Simulation summary

Formula; Space group; Theory; γ_surf [J/m2]
cubic Co2VAl(211); Fm-3m, cubic; r2SCAN; 3.04
monoclinic niobium sesquioxide(310); C2/c, monoclinic; r2SCAN; 1.81
hexagonal Ta5Si3N(10-12); P6_3/mcm, hexagonal; r2SCAN; 2.34
orthorhombic MnCoSi(112); -; r2SCAN; 2.07
monoclinic Fe8Co2Si(401); C2/m, monoclinic; r2SCAN; 2.48
defect chalcopyrite cadmium gallium selenide(103); I-4, tetragonal; r2SCAN+rVV10; 0.64
tetragonal TiNb4Mo3(104); P4/mmm, tetragonal; r2SCAN; 2.45
hexagonal SrGaGe(10-14); P6_3/mmc, hexagonal; r2SCAN; 0.59